Computed values

1. AlGa3P2As2 (R3m): r2SCAN+rVV10 (remark: doubtful: the cell and its end members may not have kept one structure) excess enthalpy over a mechanical mixture of R3m Al2PAs and R3m Ga2PAs 5.838 meV per atom
2. AlGaPAs (R3m): PET-OMat-S (machine-learned potential) (remark: doubtful: the cell and its end members may not have kept one structure) excess enthalpy over a mechanical mixture of R3m Al2PAs and R3m Ga2PAs 8.764 meV per atom